MnIr4 (I4/m) was studied in r2SCAN, where its energy of the FM state above the lowest magnetic order (collinear or noncollinear) equals 109 meV per magnetic atom.

Cu2O(SO4) (C2/m) was studied in r2SCAN, where its energy of the FM state above the lowest magnetic order (collinear or noncollinear) equals 12 meV per magnetic atom.